{"compound": "hexagonal BaNbB₄", "space_group": "P6/mmm", "method": "HSE03", "calculated band gap [eV]": 0.00}
{"compound": "trigonal LaScAl₂O₆", "space_group": "P3̄m1", "system": "+1% uniaxial strain along [11-20]", "method": "LAK", "calculated band gap [eV]": 4.21}
{"compound": "hexagonal sodium gallate", "space_group": "P6₃/mmc", "system": "on the lattice of CuGaO2", "method": "HSE", "calculated band gap [eV]": 3.33}
{"compound": "rhombohedral LaInTeSe", "space_group": "R3m", "method": "HSE", "calculated band gap [eV]": 0.86}
{"compound": "tetragonal AcInOSe₂", "space_group": "P4/nmm", "method": "RS-DDH", "calculated band gap [eV]": 2.01}
{"compound": "Pb2HgS2Cl2", "space_group": "C2/m", "system": "+1% biaxial strain in the (001) plane", "method": "HSE", "calculated band gap [eV]": 3.04}
{"compound": "In2AlP2As", "space_group": "P3m1", "system": "+1.6% biaxial strain in the (0001) plane, other dimensions held", "method": "r2SCANh", "calculated band gap [eV]": 1.44}
{"compound": "monoclinic Mo₃S₄Se₂", "space_group": "Cm", "method": "HSE06+D3", "calculated band gap [eV]": 1.51}